Computed values

HSE06 gives a neutral vacant aluminum site (next to 12 Al, 1 Ca and 1 Rh) in CaRhAl11 (P-1) (26 atoms/cell) a N(E) within ~0.4 eV of EF of 0.317 states/eV per atom.
PBEsol gives a neutral Ag-on-Zn antisite (next to 2 Ag, 1 La and 11 Zn) in LaAg2Zn10 (P-1) (26-atom cell) a N(E) within ~0.4 eV of EF of 0.382 states/eV per atom.
mBEEF gives a boron dopant on a tellurium site (12-fold site) in Pd20Te7 (R-3) (on 1 of 7 sublattice sites) a N(E) within ~0.4 eV of EF of 0.459 states/eV per atom.
HSE06 predicts that an iodine dopant on a selenium site in La3Se4 (I-43d) (on 1 of 16 sublattice sites) has a N(E) within ~0.4 eV of EF of 0.538 states/eV per atom.
rMS-RPBEl predicts that a platinum dopant on a zirconium site (6-fold site) in hexagonal ZrO (P-62m) (on 1 of 27 sublattice sites) has a N(E) within ~0.4 eV of EF of 0.224 states/eV per atom.
MS0 gives neutral magnesium on the gold site in MgAu2Bi (P4/mmm) (32 atoms/cell) (remark: doubtful) a N(E) within ~0.4 eV of EF of 0.325 states/eV per atom.
r²SCAN+SOC gives Ag5ZnP (P4/mmm) a N(E) within ~0.4 eV of EF of 0.307 states/eV per atom.
HSE06 gives a neutral Ni-on-La antisite in MgLa2Ni4Ge3 (P-4m2) (30-atom cell) a N(E) within ~0.4 eV of EF of 0.468 states/eV per atom.
optB88-vdW gives BaRuPF (P4/nmm) (remark: doubtful) a N(E) within ~0.4 eV of EF of 0.300 states/eV per atom.
r²SCAN+SOC gives a titanium dopant on a vanadium site (site 3 of 3) in HfV3Al2C2 (P3m1) (on 1 of 12 sublattice sites) a N(E) within ~0.4 eV of EF of 0.501 states/eV per atom.
HSE06 predicts that a neutral vacant tantalum site (14-fold site) in Ta3W4 (I4/mmm) (35 atoms/cell) has a N(E) within ~0.4 eV of EF of 0.531 states/eV per atom.
r2SCAN gives a nitrogen dopant on a carbon site (site 1 of 3) in Ge2Si3C3 (Pm) (on 1 of 12 sublattice sites) a N(E) within ~0.4 eV of EF of 0.162 states/eV per atom.